First-principles data

Formula; Symmetry; Case; Theory; Remark; Result
CrGaSe3; P21/m; sheet, 1 layer; HSE06 hybrid DFT; doubtful: it includes the strain energy of another functional's geometry; formation energy per atom -0.76 eV per atom
Sn3PtBa; I4mm; As_Sn (8-fold site), 1/15 substitution; r2SCAN meta-GGA; -; "unit-cell parameter a 4.927 Å; c-axis length 11.04 Å; mean distance between the dopant and its 2 nearest neighbours 2.573 Å; change in average atomic volume -1.234 %"
Ru8Nb3TaTi4; R-3m; -; HSE06 hybrid DFT; -; formation energy per atom -0.69 eV per atom
CmCl3(0001) slab; P6_3/m; 10.3 Å slab; PBEsol+U; -; net spin moment 1.75 μB/atom
Hf3Co2PtGe3; Amm2; -; SevenNet-l3i5 (machine-learned potential); doubtful: the cell and its end members may not have kept one structure; ΔE_mix vs. P-62m HfPtGe and P-62m HfCoGe -13.42 meV per atom
Au2RhY(100) slab; I4/mmm; 4.0 Å slab; r²SCAN+SOC; doubtful; density of electronic states g(E) within roughly 0.2 eV on either side of the Fermi level 0.482 states/eV per atom
ZnMgS2; P3m1; Au_Mg, 1/9 substitution; DD-RSH-CAM; -; total spin moment per cell 1 μ_B
Al7As6Sb; R3m; H_i[0], pure-element reservoirs, 42-atom supercell; AM05; doubtful: it includes the strain energy of another functional's geometry; formation energy 1.20 eV
Ga3AlNP3; P3m1; -; HSE06 hybrid DFT; -; "theoretical widest gap in the density of states around EF 0.377 eV; theoretical energy separation between the highest filled and lowest empty states 0.377 eV"
InCu2Au3(010) slab; Cmmm; 19.4 Å slab; r2SCAN meta-GGA; -; "mean nearest-neighbor separation 2.669 Å; separation of the film's two opposite outermost atomic planes 17.97 Å; shortest interatomic distance 2.592 Å"
Zr2Mg3(10-11) slab; R-3m; 11.0 Å slab; r²SCAN+SOC; doubtful: it includes the strain energy of another functional's geometry; surface formation energy 1.22 J m⁻²
ZnCuPd3(001) slab; Cmcm; 4.0 Å slab; DFT (PBEsol); -; surface formation energy 1.79 J m⁻²
In2Ni(100) slab; Fddd; 7.9 Å slab; r2SCAN meta-GGA; -; workfunction 4.07 eV
CaSrS2; I4_1/amd; -; DFT (PBEsol); -; "average high-frequency dielectric constant 5.032; static refractive index n(0) averaged over directions 2.243; birefringence n∥ − n⊥ relative to the optic axis 0.002"
Ga3In4P6As; R3m; -; SOGGA11-X; -; "theoretical widest gap in the density of states around EF 2.792 eV; theoretical energy separation between the highest filled and lowest empty states 2.792 eV"
MoZr2B6; P6/mmm; -; optB86b-vdW; -; density of electronic states g(E) within roughly 0.4 eV on either side of the Fermi level 0.352 states/eV per atom